Simulation summary

With PBE+U, we obtain for monoclinic CoMn₆LaO₁₂ (C2/m, No. 12) a net spin moment of 1.3 μB per atom.
With DFT-PBEsol, we obtain for hexagonal manganese(II) telluride (P6₃/mmc, No. 194) (pressure: 3 GPa) a net spin moment of 0.0 μB per atom.
Calculations on tetragonal CrBaO₂ (P4/mmm, No. 123) (constrained to the SrCrO₂ lattice) with DFT-PBE yield a net spin moment of 0.0 μB per atom.
Calculations on rhombohedral nickel monoxide (R3̄m, No. 166) (+3% equibiaxial strain in (112̄0), other strain components zero) with DFT-PBEsol yield a net spin moment of 0.0 μB per atom.